Computed values

amorphous Cu₅₀Ta₅₀ with one Cu atom replaced by Rh, sample mean, one value per site
functional: r²SCAN
remark: this method missed its lab check; a learned potential made the glass; only 2 sites gave a value; sites were chosen for an easy hop of the host's atom
vacancy-mechanism activation energy referenced to Cu self-diffusion, ΔE_m − E_b with E_b positive for attraction: 0.00 eV